Relaxed structures from a DFT study of these cases:
- H in place of one Nb atom in the top plane of the Nb(110) surface; H sits at the side of the vacancy
- H in place of one Nb atom 2.2 Å below the Nb(110) surface; H sits at the side of the vacancy
- H in place of one Nb atom 4.6 Å below the Nb(110) surface; H sits at the side of the vacancy

They can include metastable forms, forms that only their symmetry keeps from distorting, and reference structures, such as a clean host or a free molecule. Many lattices were held, and may come from another functional. Learned potentials proposed many of the starting structures, and made any amorphous part.

A slab (1 H and 47 Nb atoms), relaxed in rev-vdW-DF2 with the first 16 atoms held:
48
Lattice="8.0564 0 0 -2.6855 7.5957 0 0 0 25.1" pbc="T T F"
Nb 4.028 0 5.5
Nb 6.714 0.949 5.5
Nb 1.343 1.899 5.5
Nb 4.028 2.848 5.5
Nb -1.343 3.798 5.5
Nb 1.343 4.747 5.5
Nb 4.028 5.697 5.5
Nb -1.343 6.646 5.5
Nb 0 0 7.826
Nb 2.686 0.949 7.826
Nb 5.371 1.899 7.826
Nb 0 2.848 7.826
Nb 2.686 3.798 7.826
Nb 5.371 4.747 7.826
Nb 0 5.697 7.826
Nb 2.686 6.646 7.826
Nb 4.035 2.844 10.139
Nb 1.344 4.746 10.138
Nb 6.718 0.946 10.162
Nb 1.343 1.892 10.159
Nb -1.339 3.797 10.151
Nb 4.035 5.699 10.159
Nb -1.343 6.647 10.16
Nb 1.345 7.593 10.151
Nb 2.71 3.781 12.435
Nb 2.678 0.91 12.479
Nb 5.38 1.893 12.461
Nb 0.004 2.829 12.473
Nb 5.405 4.769 12.48
Nb 0.009 5.691 12.454
Nb 2.706 6.65 12.473
Nb -2.677 7.591 12.534
Nb 1.406 1.914 14.782
Nb 4.094 2.803 14.799
Nb -1.299 3.777 14.773
Nb 1.378 4.723 14.789
Nb 4.036 5.633 14.784
Nb 1.377 7.562 14.773
Nb 6.758 0.919 14.89
Nb -1.34 6.644 14.931
Nb 2.763 0.888 16.938
Nb 0.089 2.857 16.948
Nb 5.453 4.691 16.941
Nb 2.707 6.559 16.949
Nb 5.394 1.887 17.041
H -1.462 6.737 17.045
Nb 2.787 3.726 17.058
Nb 0.157 5.588 17.063

A slab (1 H and 47 Nb atoms), relaxed in rev-vdW-DF2 with the first 16 atoms held:
48
Lattice="8.0564 0 0 -2.6855 7.5957 0 0 0 25.1" pbc="T T F"
Nb 4.028 0 5.5
Nb 6.714 0.949 5.5
Nb 1.343 1.899 5.5
Nb 4.028 2.848 5.5
Nb -1.343 3.798 5.5
Nb 1.343 4.747 5.5
Nb 4.028 5.697 5.5
Nb -1.343 6.646 5.5
Nb 0 0 7.826
Nb 2.686 0.949 7.826
Nb 5.371 1.899 7.826
Nb 0 2.848 7.826
Nb 2.686 3.798 7.826
Nb 5.371 4.747 7.826
Nb 0 5.697 7.826
Nb 2.686 6.646 7.826
Nb 4.031 2.847 10.138
Nb 1.343 4.747 10.139
Nb 4.026 -0.001 10.156
Nb 6.716 0.945 10.168
Nb 1.34 1.892 10.158
Nb -1.339 3.793 10.156
Nb 4.035 5.703 10.16
Nb -1.345 6.645 10.168
Nb 2.691 3.797 12.428
Nb 2.676 0.927 12.475
Nb 5.367 1.894 12.463
Nb -0.01 2.826 12.475
Nb 5.392 4.762 12.486
Nb 0.006 5.686 12.464
Nb 2.702 6.664 12.486
Nb -2.682 7.592 12.54
Nb 1.382 1.939 14.784
Nb 4.056 2.826 14.78
Nb 6.718 3.775 14.782
Nb 1.326 4.755 14.781
Nb 4.004 5.648 14.801
Nb 1.335 7.582 14.782
Nb 6.74 0.913 14.932
Nb -1.372 6.649 14.934
H 0.495 0.689 16.03
Nb 2.767 0.959 16.982
Nb 0 2.914 16.981
Nb 5.367 4.64 16.97
Nb 2.603 6.593 16.97
Nb 5.335 1.905 17.071
Nb 2.683 3.775 17.056
Nb 0.036 5.652 17.072

A slab (1 H and 47 Nb atoms), relaxed in rev-vdW-DF2 with the first 16 atoms held:
48
Lattice="8.0564 0 0 -2.6855 7.5957 0 0 0 25.1" pbc="T T F"
Nb 4.028 0 5.5
Nb 6.714 0.949 5.5
Nb 1.343 1.899 5.5
Nb 4.028 2.848 5.5
Nb -1.343 3.798 5.5
Nb 1.343 4.747 5.5
Nb 4.028 5.697 5.5
Nb -1.343 6.646 5.5
Nb 0 0 7.826
Nb 2.686 0.949 7.826
Nb 5.371 1.899 7.826
Nb 0 2.848 7.826
Nb 2.686 3.798 7.826
Nb 5.371 4.747 7.826
Nb 0 5.697 7.826
Nb 2.686 6.646 7.826
Nb 1.344 1.91 10.125
Nb 6.693 0.936 10.151
Nb 4.045 2.863 10.161
Nb 6.709 3.785 10.152
Nb 1.345 4.774 10.162
Nb 4.025 5.699 10.167
Nb -1.356 6.629 10.151
Nb 1.325 7.593 10.153
Nb 0.014 0.045 12.426
Nb 2.654 3.776 12.441
Nb 2.689 0.941 12.455
Nb 5.35 1.884 12.469
Nb -0.032 2.865 12.455
Nb 5.309 4.774 12.542
Nb -0.025 5.688 12.468
Nb 2.712 6.61 12.546
H 4.54 6.437 13.713
Nb 6.713 3.763 14.747
Nb 3.95 0.019 14.751
Nb 6.677 0.873 14.814
Nb 1.31 1.902 14.782
Nb 3.996 2.907 14.804
Nb 1.368 4.771 14.808
Nb -1.443 6.622 14.809
Nb 5.255 4.793 16.762
Nb 2.692 6.602 16.784
Nb 2.657 0.932 16.975
Nb 5.319 1.899 17.027
Nb -0.073 2.862 16.973
Nb -0.051 5.691 17.027
Nb -0.014 0.047 17.071
Nb 2.619 3.771 17.067

A slab (1 H and 47 Nb atoms), relaxed in rev-vdW-DF2 with the first 16 atoms held:
48
Lattice="8.0564 0 0 -2.6855 7.5957 0 0 0 25.1" pbc="T T F"
Nb 4.028 0 5.5
Nb 6.714 0.949 5.5
Nb 1.343 1.899 5.5
Nb 4.028 2.848 5.5
Nb -1.343 3.798 5.5
Nb 1.343 4.747 5.5
Nb 4.028 5.697 5.5
Nb -1.343 6.646 5.5
Nb 0 0 7.826
Nb 2.686 0.949 7.826
Nb 5.371 1.899 7.826
Nb 0 2.848 7.826
Nb 2.686 3.798 7.826
Nb 5.371 4.747 7.826
Nb 0 5.697 7.826
Nb 2.686 6.646 7.826
Nb 4.017 0.006 10.123
Nb 1.337 1.906 10.144
Nb 6.709 0.954 10.156
Nb 4.028 2.863 10.166
Nb -1.345 3.803 10.166
Nb 1.339 4.746 10.151
Nb 4.033 5.691 10.154
Nb -1.347 6.647 10.165
Nb 2.662 0.968 12.443
Nb 2.663 6.645 12.398
Nb 5.364 1.94 12.478
Nb -0.015 2.867 12.466
Nb 2.682 3.83 12.492
Nb -0.023 5.693 12.481
Nb 5.357 7.594 12.48
Nb 5.361 4.762 12.55
H 3.057 7.058 14.212
Nb 3.973 0.03 14.83
Nb 6.697 1.027 14.81
Nb 1.281 1.957 14.811
Nb 3.955 2.828 14.81
Nb 1.299 4.782 14.797
Nb -1.364 6.72 14.814
Nb 6.655 3.863 14.912
Nb 4.044 5.66 15.036
Nb 7.978 0.134 16.993
Nb 5.293 1.916 16.972
Nb 2.551 3.832 16.993
Nb -0.028 5.787 16.974
Nb 2.596 1.01 17.084
Nb -0.033 2.895 17.086
Nb 2.56 6.741 17.119

A slab (1 H and 47 Nb atoms), relaxed in rev-vdW-DF2 with the first 16 atoms held:
48
Lattice="8.0564 0 0 -2.6855 7.5957 0 0 0 25.1" pbc="T T F"
Nb 4.028 0 5.5
Nb 6.714 0.949 5.5
Nb 1.343 1.899 5.5
Nb 4.028 2.848 5.5
Nb -1.343 3.798 5.5
Nb 1.343 4.747 5.5
Nb 4.028 5.697 5.5
Nb -1.343 6.646 5.5
Nb 0 0 7.826
Nb 2.686 0.949 7.826
Nb 5.371 1.899 7.826
Nb 0 2.848 7.826
Nb 2.686 3.798 7.826
Nb 5.371 4.747 7.826
Nb 0 5.697 7.826
Nb 2.686 6.646 7.826
Nb 1.338 1.891 10.148
Nb -1.322 3.827 10.103
Nb 4.023 5.689 10.148
Nb 1.319 7.561 10.106
Nb 6.668 0.969 10.201
Nb 4.062 2.811 10.202
Nb 1.365 4.728 10.162
Nb -1.368 6.661 10.163
H 5.931 2.688 11.477
Nb 2.768 0.997 12.436
Nb -0.096 2.778 12.446
Nb 2.638 3.814 12.438
Nb 5.339 4.632 12.446
Nb -0.001 5.693 12.445
Nb 2.706 6.739 12.435
Nb -2.652 7.555 12.438
Nb 6.677 0.964 14.685
Nb 1.343 1.887 14.735
Nb 4.061 2.814 14.684
Nb 1.356 4.726 14.725
Nb 4.024 5.688 14.735
Nb -1.361 6.647 14.725
Nb -1.331 3.807 14.784
Nb 1.329 7.569 14.777
Nb 2.689 0.959 16.975
Nb 5.371 1.89 16.961
Nb -0.006 2.819 16.979
Nb 2.678 3.791 16.958
Nb 5.355 4.726 16.979
Nb 0 5.687 16.97
Nb 2.702 6.646 16.975
Nb -2.68 7.579 16.959

A slab (1 H and 47 Nb atoms), relaxed in rev-vdW-DF2 with the first 16 atoms held:
48
Lattice="8.0564 0 0 -2.6855 7.5957 0 0 0 25.1" pbc="T T F"
Nb 4.028 0 5.5
Nb 6.714 0.949 5.5
Nb 1.343 1.899 5.5
Nb 4.028 2.848 5.5
Nb -1.343 3.798 5.5
Nb 1.343 4.747 5.5
Nb 4.028 5.697 5.5
Nb -1.343 6.646 5.5
Nb 0 0 7.826
Nb 2.686 0.949 7.826
Nb 5.371 1.899 7.826
Nb 0 2.848 7.826
Nb 2.686 3.798 7.826
Nb 5.371 4.747 7.826
Nb 0 5.697 7.826
Nb 2.686 6.646 7.826
Nb 1.339 1.904 10.147
Nb -1.326 3.831 10.103
Nb 4.023 5.698 10.147
Nb 1.317 7.569 10.103
Nb 6.672 0.979 10.192
Nb 4.081 2.811 10.194
Nb 1.357 4.737 10.17
Nb -1.375 6.669 10.169
Nb 2.765 0.989 12.431
H 4.235 2.7 12.429
Nb -0.101 2.804 12.43
Nb 2.636 3.833 12.429
Nb 5.36 4.66 12.431
Nb -0.009 5.703 12.447
Nb 2.695 6.756 12.43
Nb -2.655 7.574 12.43
Nb 6.689 0.967 14.686
Nb 1.347 1.898 14.729
Nb 4.071 2.818 14.675
Nb 1.358 4.737 14.726
Nb 4.03 5.693 14.729
Nb -1.355 6.655 14.727
Nb -1.327 3.811 14.779
Nb 1.335 7.576 14.779
Nb 2.708 0.969 16.974
Nb 5.384 1.889 16.959
Nb 0.01 2.821 16.974
Nb 2.695 3.791 16.957
Nb 5.359 4.718 16.974
Nb 0.008 5.691 16.968
Nb 2.714 6.645 16.974
Nb -2.67 7.585 16.952
